DFT results

We ran r2SCAN + Boltzmann transport with a constant mean free path on PdSn [Pnma] (r2SCAN structure, axes b < a < c) (remark: this method missed its lab check; a component's sign depends on the scattering that is assumed) and found that its ordinary RH (B ∥ a, B → 0, 295 K) is 0.291 ×10⁻¹⁰ m³/C, its 295 K ordinary Hall coeff. (low field, B along b, − for electrons, + for holes) is -4.67 ×10⁻¹⁰ m³/C, its weak-field ordinary Hall constant at 295 K for a c-axis field (positive if hole-like) is -0.196 ×10⁻¹⁰ m³/C and its ordinary Hall effect (OHE) coefficient averaged over orientations at 295 K (weak field, negative for electrons) is -1.52 ×10⁻¹⁰ m³/C.
We ran r2SCAN with spin–orbit coupling + Boltzmann transport with a constant mean free path on YMgPd [No. 189] (r²SCAN geometry) (remark: the same calculation in r2SCAN missed its lab check; the mean Hall coefficient's sign depends on the scattering that is assumed; so anisotropic that a polycrystal's value can lie far from the mean) and found that its ordinary RH (B ∥ a, B → 0, 295 K) is -0.889 ×10⁻¹⁰ m³/C, its weak-field ordinary Hall constant at 295 K for a c-axis field (positive if hole-like) is 1.41 ×10⁻¹⁰ m³/C and its ordinary Hall effect (OHE) coefficient averaged over orientations at 295 K (weak field, negative for electrons) is -0.122 ×10⁻¹⁰ m³/C.
We ran r2SCAN + Boltzmann transport with a constant mean free path on rock-salt HgTe [Fm-3m] (r2SCAN structure) (remark: this method missed its lab check; without dispersion, so weakly bound layers or chains may lie too far apart; the lattice has imaginary phonons at 295 K in one or more functionals; the mean Hall coefficient's sign depends on the scattering that is assumed) and found that its ordinary RH at 295 K (low-field limit, negative if electron-like) is 1.90 ×10⁻¹⁰ m³/C.
We ran HSE06 + Boltzmann transport with a constant relaxation time on Sr3Tl5 [Cmcm] (r2SCAN structure, axes b < a < c) (remark: the same calculation in r2SCAN missed its lab check on Hall coefficients for a constant mean free path; a component's sign depends on the scattering that is assumed) and found that its ordinary RH (B ∥ a, B → 0, 295 K) is -2.96 ×10⁻¹⁰ m³/C, its 295 K ordinary Hall coeff. (low field, B along b, − for electrons, + for holes) is -3.24 ×10⁻¹⁰ m³/C, its weak-field ordinary Hall constant at 295 K for a c-axis field (positive if hole-like) is -1.20 ×10⁻¹⁰ m³/C and its ordinary Hall effect (OHE) coefficient averaged over orientations at 295 K (weak field, negative for electrons) is -2.47 ×10⁻¹⁰ m³/C.
When C40 tantalum digermanide (r²SCAN geometry) is calculated with r2SCAN + Boltzmann transport with a constant relaxation time (remark: this method missed its lab check on Hall coefficients for a constant mean free path), the ordinary RH (B ∥ a, B → 0, 295 K) is 1.15 ×10⁻¹⁰ m³/C, the weak-field ordinary Hall constant at 295 K for a c-axis field (positive if hole-like) is 0.679 ×10⁻¹⁰ m³/C and the ordinary Hall effect (OHE) coefficient averaged over orientations at 295 K (weak field, negative for electrons) is 0.995 ×10⁻¹⁰ m³/C.